Computed values

formula, space group, case, functional, ¹⁴N A-tensor eigenvalue of smallest magnitude [MHz], ¹⁴N A-tensor eigenvalue of intermediate magnitude [MHz], principal ¹⁴N hyperfine coupling constant of largest magnitude [MHz], core contribution to A_iso(¹⁴N) [MHz]
2H-aluminum nitride, -, "complex of a N self-interstitial and Al-site Sc, charge +1, spin 1, about Cs symmetry, nucleus: N with 1 N at 1.26 Å, 1 Al at 1.83 Å and 1 Sc at 2.14 Å, part of the defect and with the most spin", hybrid DFT (HSE06), -13.1, 16.2, 35.4, -25.0
wurtzite gallium nitride, "P63mc, No. 186", "complex of Li in an interstitial position and Ga-site Mn, charge 0, spin 5/2, about Cs symmetry, nucleus: N with 1 Li at 1.94 Å, 3 Ga at 1.94 to 1.95 Å and 1 Mn at 2.15 Å, 2.15 Å from the atom with the most spin", hybrid DFT (HSE06), 2.16, 2.26, 3.38, -0.27